Computed values

We ran HSE12s on a two-dimensional (2D) nanosheet of Mo2S3Te [C2/m] (3 ML) (remark: doubtful) and found that its electron affinity is 3.66 eV.

When the (001) surface of PtCu6 [I4/mmm] (t_film = 11.4 Å) is calculated with r2SCAN, the mean distance to the nearest neighbour is 2.486 Å, the distance between the film's outermost nuclei is 9.749 Å and the shortest distance between two atoms is 2.444 Å.